Computed values

DD-r²SCAN run on cubic CaF2, Na incorporated on the Ca sublattice (Na_Ca), charge-state-specific ground-state geometry (remark: the supercell may bias an open shell's anisotropy; not checked against measurements) finished: min eig(Pij), elastic dipole tensor, q = +1, EF − E_VBM = 0 (positive for expansion) = 1.2 eV, middle principal elastic dipole moment at charge +1, Fermi level at VBM (sign convention: positive expands the crystal) = 1.4 eV, largest elastic dipole eigenvalue at charge +1, Fermi energy at the valence-band maximum (positive if the lattice expands) = 5.9 eV
hybrid DFT (HSE06) run on AlN, H–vacancy defect pair (H_i–Va_Al), charge-state-specific ground-state geometry (remark: not checked against measurements) finished: min eig(Pij), elastic dipole tensor, q = -1, EF − E_VBM = 0 (positive for expansion) = -3.9 eV, middle principal elastic dipole moment at charge -1, Fermi level at VBM (sign convention: positive expands the crystal) = 8.4 eV, largest elastic dipole eigenvalue at charge -1, Fermi energy at the valence-band maximum (positive if the lattice expands) = 10.0 eV
hybrid DFT (HSE06) run on beta-Si3N4 (space group No. 176), P–P defect pair (P_Si–P_Si), charge-state-specific ground-state geometry (remark: not checked against measurements) finished: lowest principal elastic dipole moment at charge 0 (positive sign: defect expands the lattice) = -12.2 eV, intermediate eigenvalue of the elastic dipole tensor in charge state 0 (positive for lattice expansion) = -0.9 eV, largest principal value of the elastic dipole tensor in charge state 0 (positive for lattice expansion) = 4.8 eV
DD-r²SCAN run on 4H-SiC (space group No. 186), O–B defect pair (O_C–B_Si), charge-state-specific ground-state geometry (remark: not checked against measurements) finished: lowest principal elastic dipole moment at charge 0 (positive sign: defect expands the lattice) = -15.1 eV, intermediate eigenvalue of the elastic dipole tensor in charge state 0 (positive for lattice expansion) = -13.7 eV, largest principal value of the elastic dipole tensor in charge state 0 (positive for lattice expansion) = 4.2 eV